First-principles data

P-AuBr
functional: vdW-DF-cx
theoretical band gap: 1.39 eV